Calculated properties

rev-vdW-DF2 gives CHOH adsorbed on Mo(110) precovered with 2.7 CH2CHCH2 per nm² (1.12 nm² cell) (remark: an adsorbed state may be short-lived) a shortest C–Mo bond length between adsorbate and surface of 2.15 Å, a shortest O–Mo bond length between adsorbate and surface of 2.31 Å, a d_C–H of the adsorbed species of 1.12 Å, a d_C–O of the adsorbed species of 1.49 Å and a d_O–H of the adsorbed species of 0.98 Å. r2SCAN+rVV10 gives pyridine adsorbed on bare β-Mo2N(001) (molecular adsorbate, areal density 0.69 nm⁻²) (remark: the surface is metastable, as it has a lower form) a shortest bond from adsorbate C to surface Mo of 2.24 Å, a shortest bond from adsorbate N to surface Mo of 2.10 Å, a largest change in C–C bond distance upon adsorption of 0.089 Å and a maximum adsorption-induced C–N bond length change of 0.071 Å.